Computed values

Sn substituting for Cu at the (112)[1-10] symmetric tilt grain boundary in θ-CuAl2, one solute atom per 0.83 nm² by DFT-PBEsol (remark: not checked against measurements) => segregation energy from a substitutional site in bulk CuAl2 (negative if bound) (most stable site) -0.36 eV